Calculated properties

Cu3Co2Ni in P4/mmm by SevenNet-l3i5 (machine-learned potential) → heat of formation 0.10 eV/atom
Pb$_2$Sn$_8$Se$_5$Te$_5$ in Cm, #8 by PBEsol → heat of formation -0.38 eV/atom